bare Mo(110) versus amorphous SiO2 with 4.1 OH per nm², initial uptake of MoO2Br2 after the inhibitor acetylacetone (enol) (100 Pa; a full layer wherever it stays), precursor at 10 Pa | transition-state theory on rev-vdW-DF2//r2SCAN+rVV10 (no better than guessing on published processes) (remark: this method missed its lab check on sticking probabilities; first steps on ideal surfaces, not a film's selectivity; one patch of a glass that a learned potential made; the limits are for a further step that takes 1 s or no time; the slab has a lower form; this approach missed its lab check on selectivity; uptake on Mo(110) is rough) | lower limit of log_10[R_uptake(Mo(110))/R_uptake(SiO2)] at 250 °C: -6.7 | lower limit of log_10[R_uptake(Mo(110))/R_uptake(SiO2)] at 400 °C: -8.1 | lower limit of log_10[R_uptake(Mo(110))/R_uptake(SiO2)] at 550 °C: -9.1 | upper estimate of log10 of the uptake rate on Mo(110) relative to SiO2 at 250 °C: -0.5 | upper estimate of log10 of the uptake rate on Mo(110) relative to SiO2 at 400 °C: -0.3 | upper estimate of log10 of the uptake rate on Mo(110) relative to SiO2 at 550 °C: -0.2